Simulation summary

When SrAgPb (space group P6$_3$/mmc, no. 194) (wavelength: 633, thickness: 10) is calculated with r2SCAN+rVV10, the chroma in the L*a*b* color space is 7, the solar absorptivity of a planar surface is 45 %, the visible light transmittance of a film 10 nm thick is 28 %, the spectral bandwidth of optical hyperbolicity is 0.29 eV and the reflectivity difference ΔR between polarisations at λ = 633 nm is 13 points.